First-principles data

NaCl-type LuBi(001) slab, film thickness 6.2 Å | DFT (PBE) | vacuum work function: 4.1 eV
CaBe2Ge2 (P4/nmm), (100) surface, 4.0 Å film | PBEsol+D3 | vacuum work function: 3.8 eV
rock salt SiC(001) slab (Fm-3m, cubic), film thickness 12.2 Å | PBE+D3 | vacuum work function: 4.5 eV [experiment: SiC (phase not stated): work function = 3.5 eV (apparent (Richardson) work function, thermionic emission)]
FeB-type TiSi(010) slab, film thickness 7.3 Å | DFT (PBEsol) | vacuum work function: 4.0 eV
L12 WCo3(111) slab, film thickness 6.2 Å | DFT (PBE) | vacuum work function: 5.1 eV
MoReS4 (C2/m, monoclinic), 2D sheet, 1L | r2SCAN meta-GGA | vacuum work function: 4.6 eV
Tl3Pb(0001) slab (P63/mmc, hexagonal), film thickness 11.2 Å | rev-vdW-DF2 | vacuum work function: 4.0 eV
Ti2AuCu (P4mm), (110) surface, 9.0 Å film | DFT (PBE) | vacuum work function: 4.4 eV
PtNiSi(100) slab (I-4m2, tetragonal), film thickness 3.9 Å | DFT (PBEsol) | vacuum work function: 5.2 eV
LaFe2AsN(100) slab (Cmcm, orthorhombic), film thickness 3.8 Å | BLYP (remark: doubtful) | vacuum work function: 2.9 eV
MoSiC2(11-20) slab (P3m1, trigonal), film thickness 9.3 Å | r2SCAN+rVV10 | vacuum work function: 4.6 eV
MoSn2(0001) slab (P6222, hexagonal), film thickness 4.9 Å | SCAN | vacuum work function: 4.4 eV